Computed values

Crystal & Symmetry & Case & Functional & Remark & Result \\
\hline
NbCsB2O6 & Pmn21 & - & DFT (r2SCAN) & - & net magnetization 0.00 Bohr magnetons per atom \\
FeCuBi2O6 & R3 & - & DFT (r2SCAN) & - & atomic volume 12.0 Å^3/atom \\
rhombohedral YOCl & - & - & r²SCAN+D4 & - & ρ_calc 4.00 g/cm³; decomposition energy (negative if stable) -106 meV atom⁻¹ \\
single-layer WS2 after addition of 1 Au, 1 P and 1 W and removal of 2 S (structure 519003) & - & - & PBEsol & - & energy referenced to the starting point -6.80 eV \\
Ga4V2Er & I4/mmm & - & DFT (r2SCAN) & 4f moments left out & net magnetization 0.00 Bohr magnetons per atom \\
CuGaS2–CuGaSe2 mixed crystal with 45% CuGaSe2 and Zn impurities at a density of 10^16 cm⁻³ (growth conditions: 950 °C, anion share 1, copper share 1) & - & - & r²SCAN & - & thermodynamic supersaturation -1.33 eV \\
(1 0 0)-oriented AlZrPt2 surface & Fm-3m & - & DFT (r2SCAN) & - & E_vac − E_F 4.50 eV \\
YNbN2 & Cm & - & DFT (PBE) & - & atomic volume 12.4 Å^3/atom \\
BeZnS2 & Pna21 & - & DFT (r2SCAN) & - & atomic volume 16.8 Å^3/atom \\
HgIBr & Pmmn & - & rev-vdW-DF2 & - & net magnetization 0.00 Bohr magnetons per atom \\
AlLiSiO4 & I212121 & - & GW (G0W0@r²SCAN) & - & calculated energy gap 8.56 eV \\
GdCu5 & P6/mmm & - & DFT (r2SCAN) & - & maximum on-site magnetic moment 7.09 μ_B; saturation magnetisation μ_0M_s 0.99 T; magnitude of the spin polarization at the Fermi level 18 %; energy of the lowest non-ferromagnetic order relative to the ferromagnetic state 3 meV per magnetic atom \\
BiTlSb2O8 & C2 & - & r²SCAN+rVV10 & - & net magnetization 0.00 Bohr magnetons per atom \\
(1 0 5)-oriented Ni2LaGe2 surface & I4/mmm & spin polarization neglected & r²SCAN+rVV10 & - & γ_surf 1.43 J/m^2 \\
AgLi3Cl4 & P-43m & - & DFT (r2SCAN) & - & atomic volume 22.0 Å^3/atom \\
HF in the presence of trifluoroacetic acid (TFA) at 250 °C and 15000 Pa & - & - & PBE-D3 & the pressure is the additive's, beside 1,000 Pa of HF & transition state energy E_TS with the helper molecule on nitride -0.64 eV; additive's share of the nitride etching rate 0.95; E_TS (additive-assisted, on oxide) 0.03 eV; log10 of the nitride selectivity 4.26 \\
K2NaTlV2O6F2 & P-3m1 & - & DFT (r2SCAN) & - & formation energy per atom -2.50 eV/atom \\
WRb3O4F & I4/mcm & - & DFT (PBEsol) & - & ρ_calc 4.84 g/cm³ \\
GaSe:Cd ([Cd] = 10^18.2 cm⁻³, growth temperature 900 °C, anion share 1) & - & - & HSE06 defect energies & - & thermal ionisation energy of the acceptor 0.256 eV \\
BeTe & P63mc & - & r²SCAN+rVV10 & - & formation energy per atom -0.46 eV/atom \\
Pt2YSi2 & P4/nmm & - & DFT (r2SCAN) & - & ρ_calc 10.37 g/cm³; decomposition energy (negative if stable) -63 meV atom⁻¹; energy of cohesion 6.13 eV/atom; DOS at the Fermi level 0.44 per eV per atom \\
InSe: monolayer InSe with 3 S added and 1 Se removed, structure 93ef5d & - & - & DFT (r2SCAN) & - & energy referenced to the starting point 0.17 eV \\
PbCd(BO3)2 & R-3 & - & hybrid DFT (HSE06) & - & calculated E_g (direct) 3.44 eV \\
(0 0 1)-oriented PtTiH surface & P4/nmm & - & DFT (r2SCAN) & - & E_vac − E_F 4.59 eV \\